Calculated properties

Compound & Symmetry & Case & Method & Remark & Result \\
\hline
TiSn$_7$O$_{16}$ & Immm & F dopant on an O site (FO), site 8l at 0 0.19 0.12, in the growth that favours it most & r²SCAN with HSE06 band edges & further charges may be stable & formation energy with Fermi level at valence band top (charge +1) -2.65 eV; formation energy with Fermi level at valence band top (charge 0) 0.10 eV \\
cesium hydroxide & Pnma & F dopant on an O site (FO), in the growth that favours it most & r²SCAN with HSE06 band edges & further charges may be stable & formation energy with Fermi level at valence band top (charge +1) -2.50 eV; formation energy with Fermi level at valence band top (charge -1) 5.69 eV \\
Ta$_3$WIr$_4$ & Pmmm & (112) face, Ta$_3$WIr$_4$-terminated, with Ta$_3$WIr$_4$ beneath & DFT-r2SCAN & - & outer atoms move out from slab middle (Ta) 0.04 Å; outer atoms move out from slab middle (W) 0.00 Å \\
MnSe2 & Cmce & - & r²SCAN+rVV10 & - & exfoliation energy 19.3 meV/Å²; exfoliation energy 71 meV/atom; exfoliation energy from a better stacking 20.7 meV/Å²; layer work function 5.22 eV \\
cubic diamond (carbon) & - & C–O defect pair (C$_\text{i}$–O$_\text{C}$) & DFT-HSE06 & - & binding energy (positive if they attract) (O_C(0) + C_i(0) → O_C–C_i(0)) 9.61 eV \\
MgBeO2 & Pna21 & (110) surface, ending in BeO over BeO, from the bulk band edges & DFT-HSE06 & - & ionization energy 8.53 eV \\
Sr5V3O12F & P63/m & Mo on V's site & DFT-HSE06 & - & transition level above valence band (+1/0) 4.29 eV; transition level below conduction band (+1/0) 1.37 eV; transition level above valence band (0/-1) 5.39 eV; transition level below conduction band (0/-1) 0.27 eV \\
FeCo$_{10}$B$_3$ & Fm-3m & neutral Co vacancy defect (VCo), site 32f at 0.38 0.38 0.38, Co-rich & DFT-r2SCAN & - & defect formation energy 1.50 eV \\